| crystal | space group | case | functional | remark | result |
|---|---|---|---|---|---|
| Si | Fd-3m | ordered alloy with Se on 1 of 16 Si sites, neutral Si15Se cell of symmetry F-43m, in tension along [111], other stresses relaxed | HSE06 on r2SCAN geometries | the structure may change to another form before the highest stress; on a coarse k-mesh that may miss the band edges | Eg at the highest stress reached in r2SCAN (highest filled to lowest empty state, 0 if the impurity supplies carriers) 0.00 eV |
| aluminium nitride | No. 186 | wurtzite-type, sheared along [2-1-10] on (0001) with the remaining stresses relaxed to zero | HSE06 on r2SCAN geometries | on a coarse k-mesh that may miss the band edges | energy gap Eg at the strain of maximum r2SCAN stress 4.63 eV |
| (10-11) twin boundary in corundum Al2O3 | - | - | PBEsol | from thin grains and few k-points, so it can be tenths of an eV off; the two grains' band edges are offset, which narrows the gap; a lower structure may exist | theoretical bandgap 5.43 eV |
| GaAs | F-43m | ordered alloy with C on 1 of 8 Ga sites, neutral Ga7CAs8 cell of symmetry F-43m, in tension along [111], other stresses relaxed | r²SCAN | run without spin, though a magnetic state lies lower at the highest stress; on a k-mesh that may miss the band edges | theoretical bandgap between the highest occupied and lowest unoccupied states when strained 10% in tension (zero if the guest species contributes free carriers) 0.00 eV; theoretical bandgap between the highest occupied and lowest unoccupied states when strained 10.6% in tension (zero if the guest species contributes free carriers) 0.00 eV; theoretical bandgap between the highest occupied and lowest unoccupied states when strained 11.2% in tension (zero if the guest species contributes free carriers) 0.00 eV |